Task: estimate the TASK result for V_O with added S near the a-SiO2/a-InGaZnO4 interface (model 2) (0.4 Å into the amorphous SiO2 from interface 1) (remark: one site in one model; one charge is only metastable; includes a wider rearrangement of the stack; the same calculation in HSE06 missed its lab check).
Answer: (+1/0) charge transition level above the a-InGaZnO4 VBM -0.16 eV

Q: What does DFT-HSE06 give for oxygen vacancy with incorporated hydrogen near the interface between amorphous Al2O3 and the amorphous InGaZnO4 beneath it (2.0 Å into the amorphous Al2O3 from interface 2) (remark: one site in one model; a metastable level; the passivant doesn't stay bonded at the defect; includes a wider rearrangement of the stack; this method missed its lab check)?
A: The (+2/+1) charge transition level above the a-InGaZnO4 VBM is 1.84 eV.

Task: estimate the DFT-r2SCAN result for O-deficient site (V_O) with 2 F added, close to the a-HfO2/a-InGaZnO4 interface (0.0 Å into the amorphous HfO2 from interface 1) (remark: one site in one model; includes a wider rearrangement of the stack; the same calculation in HSE06 missed its lab check).
Answer: (+2/0) charge transition level above the a-InGaZnO4 VBM 0.90 eV